DFT results

## Ba2Ac2GeSe2S (space group Pmma), (001) surface
r2SCAN+rVV10 results
work function: 2.26 eV

## NiPd3Be4 (104) (space group P4/mmm, No. 123), without spin polarization
r²SCAN results
work function: 5.02 eV

## Pd5Au4Sn (space group Cmmm), (131) surface
r²SCAN results
work function: 4.89 eV

## Ni2BeAl (110) (space group Fm-3m, No. 225), without spin polarization
r²SCAN results
work function: 4.96 eV